- Sr2Pd3CuGe4 [P-4m2]: r2SCAN meta-GGA plasma frequency 4.9 eV, Fermi-surface rms of the electron group velocity 0.60 ×10⁶ m/s, logarithmic average phonon frequency ω_log 9.6 meV, α²F(ω)/ω-weighted RMS phonon energy 13 meV, product λ⟨ω²⟩ of electron-phonon coupling strength and mean-square phonon energy 120 meV², energy below which phonons contribute 50% of the EPC constant λ 8.7 meV
- Sc4SbS2 [Cmcm]: PBEsol with spin–orbit coupling plasma frequency 2.1 eV, Fermi-surface rms of the electron group velocity 0.30 ×10⁶ m/s, logarithmic average phonon frequency ω_log 15 meV, α²F(ω)/ω-weighted RMS phonon energy 22 meV, product λ⟨ω²⟩ of electron-phonon coupling strength and mean-square phonon energy 120 meV², energy below which phonons contribute 50% of the EPC constant λ 17 meV
- Fe3Sn4 [C2/m]: GGA-PBEsol plasma energy ħω_p per spin 1.8 eV, single-spin density of states at the Fermi energy 0.35 per eV per atom, electron–phonon coupling constant λ for each spin channel 0.39, electron–phonon transport coupling constant λtr for carriers of either spin 0.39
- ScPd6Sb [P4/mmm]: PBEsol with spin–orbit coupling plasma frequency 3.0 eV, Fermi-surface rms of the electron group velocity 0.45 ×10⁶ m/s, logarithmic average phonon frequency ω_log 11 meV, α²F(ω)/ω-weighted RMS phonon energy 14 meV, product λ⟨ω²⟩ of electron-phonon coupling strength and mean-square phonon energy 42 meV², energy below which phonons contribute 50% of the EPC constant λ 12 meV
- TbNi4B [P6/mmm]: r2SCAN meta-GGA plasma frequency 3.6 eV, Fermi-surface rms of the electron group velocity 0.42 ×10⁶ m/s, N(EF) for both spins 0.36 per eV per atom, λe-ph 0.23, electron–phonon transport coupling constant λtr 0.22, phonon energy at which the cumulative transport electron-phonon coupling reaches half its total 16 meV
- Hf4BN3 [Pm-3m]: PBEsol with spin–orbit coupling plasma frequency 5.6 eV, Fermi-surface rms of the electron group velocity 0.72 ×10⁶ m/s, logarithmic average phonon frequency ω_log 28 meV, α²F(ω)/ω-weighted RMS phonon energy 43 meV, product λ⟨ω²⟩ of electron-phonon coupling strength and mean-square phonon energy 960 meV², energy below which phonons contribute 50% of the EPC constant λ 22 meV
- MnP-type molybdenum monoarsenide: r2SCAN meta-GGA plasma frequency 3.1 eV, Fermi-surface rms of the electron group velocity 0.33 ×10⁶ m/s, N(EF) for both spins 0.53 per eV per atom, λe-ph 0.49, electron–phonon transport coupling constant λtr 0.50, phonon energy at which the cumulative transport electron-phonon coupling reaches half its total 17 meV
- Ti2MnRh2CuGa2 [P-4m2]: r2SCAN meta-GGA plasma frequency 3.2 eV, Fermi-surface rms of the electron group velocity 0.41 ×10⁶ m/s, logarithmic average phonon frequency ω_log 18 meV, α²F(ω)/ω-weighted RMS phonon energy 22 meV, product λ⟨ω²⟩ of electron-phonon coupling strength and mean-square phonon energy 100 meV², energy below which phonons contribute 50% of the EPC constant λ 17 meV
- YMgRh [Pnma]: r2SCAN meta-GGA plasma frequency 3.8 eV, Fermi-surface rms of the electron group velocity 0.48 ×10⁶ m/s, N(EF) for both spins 0.50 per eV per atom, λe-ph 0.31, electron–phonon transport coupling constant λtr 0.31, phonon energy at which the cumulative transport electron-phonon coupling reaches half its total 13 meV
- RhPtZn2 [Fm-3m]: PBEsol with spin–orbit coupling plasma frequency 5.8 eV, Fermi-surface rms of the electron group velocity 0.74 ×10⁶ m/s, logarithmic average phonon frequency ω_log 13 meV, α²F(ω)/ω-weighted RMS phonon energy 17 meV, product λ⟨ω²⟩ of electron-phonon coupling strength and mean-square phonon energy 27 meV², energy below which phonons contribute 50% of the EPC constant λ 14 meV
- Y2PdPt3Al2 [P3m1]: r2SCAN meta-GGA plasma frequency 4.6 eV, Fermi-surface rms of the electron group velocity 0.56 ×10⁶ m/s, N(EF) for both spins 0.49 per eV per atom, λe-ph 0.35, electron–phonon transport coupling constant λtr 0.36, phonon energy at which the cumulative transport electron-phonon coupling reaches half its total 14 meV
- LaAl4 [I4/mmm]: r2SCAN meta-GGA ωp (E ∥ a) 4.9 eV, ωp (E ∥ c) 5.5 eV
- ScCu2 [I4/mmm]: r2SCAN meta-GGA plasma frequency 4.7 eV, Fermi-surface rms of the electron group velocity 0.58 ×10⁶ m/s, N(EF) for both spins 0.37 per eV per atom, λe-ph 0.23, electron–phonon transport coupling constant λtr 0.25, phonon energy at which the cumulative transport electron-phonon coupling reaches half its total 15 meV
- PrPtSb [P6_3mc]: r2SCAN meta-GGA plasma frequency 2.4 eV, Fermi-surface rms of the electron group velocity 0.45 ×10⁶ m/s, logarithmic average phonon frequency ω_log 8.2 meV, α²F(ω)/ω-weighted RMS phonon energy 11 meV, product λ⟨ω²⟩ of electron-phonon coupling strength and mean-square phonon energy 32 meV², energy below which phonons contribute 50% of the EPC constant λ 7.4 meV
- Ca2Ni2Rh [Immm]: r2SCAN meta-GGA plasma frequency 3.5 eV, Fermi-surface rms of the electron group velocity 0.47 ×10⁶ m/s, N(EF) for both spins 0.39 per eV per atom, λe-ph 0.14, electron–phonon transport coupling constant λtr 0.15, phonon energy at which the cumulative transport electron-phonon coupling reaches half its total 16 meV
- D022 TaPd3 [I4/mmm]: PBEsol with spin–orbit coupling plasma frequency 4.4 eV, Fermi-surface rms of the electron group velocity 0.57 ×10⁶ m/s, logarithmic average phonon frequency ω_log 16 meV, α²F(ω)/ω-weighted RMS phonon energy 18 meV, product λ⟨ω²⟩ of electron-phonon coupling strength and mean-square phonon energy 53 meV², energy below which phonons contribute 50% of the EPC constant λ 16 meV
- KRh2As2 [I4/mmm]: r2SCAN meta-GGA plasma frequency 3.4 eV, Fermi-surface rms of the electron group velocity 0.57 ×10⁶ m/s, N(EF) for both spins 0.29 per eV per atom, λe-ph 0.25, electron–phonon transport coupling constant λtr 0.25, phonon energy at which the cumulative transport electron-phonon coupling reaches half its total 16 meV
- In3S4 [Fd-3m]: r2SCAN meta-GGA plasma frequency 3.5 eV, Fermi-surface rms of the electron group velocity 0.60 ×10⁶ m/s, N(EF) for both spins 0.32 per eV per atom, λe-ph 1.47, electron–phonon transport coupling constant λtr 1.61, phonon energy at which the cumulative transport electron-phonon coupling reaches half its total 7.7 meV
- 1T-SiTe2 [P-3m1]: PBEsol with spin–orbit coupling ωp (E ∥ a) 4.4 eV, ωp (E ∥ c) 2.2 eV
- Pd5TlAs [P4/mmm]: r2SCAN meta-GGA plasma frequency 3.2 eV, Fermi-surface rms of the electron group velocity 0.66 ×10⁶ m/s, N(EF) for both spins 0.15 per eV per atom, λe-ph 0.12, electron–phonon transport coupling constant λtr 0.13, phonon energy at which the cumulative transport electron-phonon coupling reaches half its total 12 meV
- Y3Ni6Al2 [Im-3m]: r2SCAN meta-GGA plasma frequency 2.2 eV, Fermi-surface rms of the electron group velocity 0.24 ×10⁶ m/s, logarithmic average phonon frequency ω_log 19 meV, α²F(ω)/ω-weighted RMS phonon energy 22 meV, product λ⟨ω²⟩ of electron-phonon coupling strength and mean-square phonon energy 130 meV², energy below which phonons contribute 50% of the EPC constant λ 19 meV
- Pt5Se4 [P21/c]: GGA-PBEsol plasma frequency 3.4 eV, Fermi-surface rms of the electron group velocity 0.49 ×10⁶ m/s, logarithmic average phonon frequency ω_log 13 meV, α²F(ω)/ω-weighted RMS phonon energy 17 meV, product λ⟨ω²⟩ of electron-phonon coupling strength and mean-square phonon energy 69 meV², energy below which phonons contribute 50% of the EPC constant λ 13 meV
- Nd2RhSi3 [P6/mmm]: r2SCAN meta-GGA ωp (E ∥ a) 3.0 eV, ωp (E ∥ c) 3.0 eV
- YMg2ZrAu4 [P4/mmm]: r2SCAN meta-GGA plasma frequency 5.6 eV, Fermi-surface rms of the electron group velocity 0.67 ×10⁶ m/s, N(EF) for both spins 0.52 per eV per atom, λe-ph 0.69, electron–phonon transport coupling constant λtr 0.69, phonon energy at which the cumulative transport electron-phonon coupling reaches half its total 5.8 meV